Simulation summary

La2Mg2Co in P4/mmm was studied in DFT-r2SCAN, where its absorption of a small sphere in water (400 to 700 nm) equals 24 μm²/μm³ and its absorption of a small sphere in water (700 to 1350 nm) equals 5.4 μm²/μm³.

Within DFT-r2SCAN, Ti2V2C3 in C2/m is found to have an absorption of a small sphere in water (400 to 700 nm) of 15 μm²/μm³ and an absorption of a small sphere in water (700 to 1350 nm) of 5.2 μm²/μm³.

Within r2SCAN+rVV10, Sr3La3ScTe8 in R-3m is found to have an absorption of a small sphere in water (400 to 700 nm) of 5.5 μm²/μm³ and an absorption of a small sphere in water (700 to 1350 nm) of 5.5 μm²/μm³.

Within DFT-r2SCAN, ScCuAu4Al2 in R-3m is found to have an absorption of a small sphere in water (400 to 700 nm) of 21 μm²/μm³ and an absorption of a small sphere in water (700 to 1350 nm) of 3.1 μm²/μm³.

Within DFT-r2SCAN, Ba4MgSn3O12 in Im-3m is found to have an absorption of a small sphere in water (400 to 700 nm) of 0.96 μm²/μm³ and an absorption of a small sphere in water (700 to 1350 nm) of 14 μm²/μm³.

InGe6Se8 in R-3 was studied in r2SCAN+rVV10, where its absorption of a small sphere in water (400 to 700 nm) equals 7.6 μm²/μm³ and its absorption of a small sphere in water (700 to 1350 nm) equals 2.2 μm²/μm³.

Zr2Ni2Rh4B in I4/mmm was studied in DFT-r2SCAN, where its absorption of a small sphere in water (400 to 700 nm) equals 8.0 μm²/μm³ and its absorption of a small sphere in water (700 to 1350 nm) equals 2.7 μm²/μm³.

Within DFT-r2SCAN, Pt2AgZn6 in C2/m is found to have an absorption of a small sphere in water (400 to 700 nm) of 20 μm²/μm³ and an absorption of a small sphere in water (700 to 1350 nm) of 3.4 μm²/μm³.

Within DFT-r2SCAN, Ni3Ga in I4/mmm is found to have an absorption of a small sphere in water (400 to 700 nm) of 20 μm²/μm³ and an absorption of a small sphere in water (700 to 1350 nm) of 3.8 μm²/μm³.

Y5Sn2Si2 in Cmce was studied in DFT-r2SCAN, where its absorption of a small sphere in water (400 to 700 nm) equals 17 μm²/μm³ and its absorption of a small sphere in water (700 to 1350 nm) equals 6.6 μm²/μm³.

Within DFT-r2SCAN, Ba2PtAu3 in Pmm2 is found to have an absorption of a small sphere in water (400 to 700 nm) of 15 μm²/μm³ and an absorption of a small sphere in water (700 to 1350 nm) of 8.0 μm²/μm³.

Within DFT-r2SCAN, Sc3Ir in Immm is found to have an absorption of a small sphere in water (400 to 700 nm) of 18 μm²/μm³ and an absorption of a small sphere in water (700 to 1350 nm) of 6.8 μm²/μm³.

NaTl2Rh3O8 in R3m was studied in DFT-r2SCAN, where its absorption of a small sphere in water (400 to 700 nm) equals 9.0 μm²/μm³ and its absorption of a small sphere in water (700 to 1350 nm) equals 11 μm²/μm³.

Within DFT-r2SCAN, MgMnGe in P4/nmm is found to have an absorption of a small sphere in water (400 to 700 nm) of 11 μm²/μm³ and an absorption of a small sphere in water (700 to 1350 nm) of 3.2 μm²/μm³.

Within DFT-r2SCAN, TaSe4 in P4/mcc is found to have an absorption of a small sphere in water (400 to 700 nm) of 8.6 μm²/μm³ and an absorption of a small sphere in water (700 to 1350 nm) of 7.2 μm²/μm³.

LaAgSbO in P4/nmm was studied in DFT-r2SCAN, where its absorption of a small sphere in water (400 to 700 nm) equals 6.0 μm²/μm³ and its absorption of a small sphere in water (700 to 1350 nm) equals 19 μm²/μm³.

Within DFT-r2SCAN, Nb3Ir4Zn in P4/mmm is found to have an absorption of a small sphere in water (400 to 700 nm) of 9.4 μm²/μm³ and an absorption of a small sphere in water (700 to 1350 nm) of 6.4 μm²/μm³.

Within DFT-r2SCAN, Y2ScGaN in P4/mmm is found to have an absorption of a small sphere in water (400 to 700 nm) of 15 μm²/μm³ and an absorption of a small sphere in water (700 to 1350 nm) of 2.7 μm²/μm³.

Within DFT-r2SCAN, Sc3RhC4 in Immm is found to have an absorption of a small sphere in water (400 to 700 nm) of 13 μm²/μm³ and an absorption of a small sphere in water (700 to 1350 nm) of 7.1 μm²/μm³.

Pt7InP2 in I4/mmm was studied in DFT-r2SCAN, where its absorption of a small sphere in water (400 to 700 nm) equals 15 μm²/μm³ and its absorption of a small sphere in water (700 to 1350 nm) equals 3.8 μm²/μm³.

SrPd6Si4 in P-6m2 was studied in DFT-r2SCAN, where its absorption of a small sphere in water (400 to 700 nm) equals 20 μm²/μm³ and its absorption of a small sphere in water (700 to 1350 nm) equals 5.5 μm²/μm³.

Sr2Mg4Ga3Al in P-4m2 was studied in DFT-r2SCAN, where its absorption of a small sphere in water (400 to 700 nm) equals 18 μm²/μm³ and its absorption of a small sphere in water (700 to 1350 nm) equals 7.4 μm²/μm³.

Within DFT-r2SCAN, ZrPd8Sn2 in C2/m is found to have an absorption of a small sphere in water (400 to 700 nm) of 14 μm²/μm³ and an absorption of a small sphere in water (700 to 1350 nm) of 5.7 μm²/μm³.

Within DFT-r2SCAN, La2CoInSn in P4/mmm is found to have an absorption of a small sphere in water (400 to 700 nm) of 14 μm²/μm³ and an absorption of a small sphere in water (700 to 1350 nm) of 5.0 μm²/μm³.